Simulation summary

compound & case & method & d_min(Ta-Mo) [Å] & Q_Bader of solute Ta [e] & change in grain boundary normal expansion with respect to the clean boundary [Å] \\
\hline
Ta in the core of the Σ5 (001) CSL twist boundary in bcc Mo & substituting for Mo, 2.01 solute atoms per nm² & r2SCAN meta-GGA & 2.72 & 0.72 & 0.05 \\